Computed values

| Formula | Space group | Case | Theory | Remark | Result |
|---|---|---|---|---|---|
| WMoSSe2Te | P3m1 | neutral antisite S on the W sublattice (next to 6 Se), supercell size: 48 atoms, reference: pure elements | optB88-vdW | doubtful: it includes the strain energy of another functional's geometry | formation enthalpy 5.0 eV |
| BaLa2ZnO5 | I4/mcm | Au on the Zn site, substitution level 1/4 | MVS | - | net μ_spin per cell 1 μB; maximum spin magnetic moment on a single atom 0.415 μB |
| Rb2NaNbOF5 | I4mm | neutral F vacancy (4-fold site), supercell of 30 atoms | DFT (PBEsol) | doubtful: the average over energy may be far from the value at the Fermi level itself, and can even change the other way | DOS within ~0.4 eV of E_F 0.355 states/eV per atom |
| CaMgLa2 (1 1 0) | P4mm | film thickness 10.4 Å | r²SCAN+SOC | doubtful: it includes the strain energy of another functional's geometry | surface energy 0.7 J m-2 |
| SrY2Ag2Al7 | R-3m | - | r2SCAN meta-GGA | - | unit-cell parameter a 5.613 angstrom; cell parameter along the c axis 26.52 angstrom |
| Fe5PtPd2Ni2 | P4mm | Pb substituting for Pd (site 1 of 2), 25% Pb | r2SCAN meta-GGA | - | unit-cell parameter a 2.673 angstrom; cell parameter along the c axis 18.54 angstrom; average of the 12 shortest interatomic distances from the doping site 2.815 angstrom; change in average atomic volume 3.521 % |
| ZrGa2Al3 (0 0 1) | C2/c | film thickness 11.7 Å | HSE06 hybrid DFT | doubtful: it includes the strain energy of another functional's geometry | surface energy 0.8 J m-2 |
| TaNbGe4 | C2/m | neutral antisite Ta on the Nb sublattice, supercell size: 48 atoms, reference: pure elements | r²SCAN+SOC | doubtful: it includes the strain energy of another functional's geometry | formation enthalpy 0.3 eV |
| Hf3Pd2NiGaAl2 (0 1 0) | Amm2 | film thickness 18.2 Å | HSE06 hybrid DFT | - | DOS within ~0.2 eV of E_F 0.345 states/eV per atom |
| Eu2PI (11-20) | R-3m | film thickness 8.5 Å | HSE06 hybrid DFT | doubtful | computed electronic band gap 1.0 eV |
| monoclinic GdNbO4 | - | Sn on the Nb site, substitution level 1/4 | BEEF-vdW | - | net μ_spin per cell 27 μB; maximum spin magnetic moment on a single atom 6.754 μB |
| Fe8N (1 0 1) | I4/mmm | film thickness 8.3 Å | HSE06 hybrid DFT | - | DOS within ~0.2 eV of E_F 0.323 states/eV per atom; spin polarization near the Fermi level -44.94 %; maximum spin magnetic moment on a single atom 3.180 μB |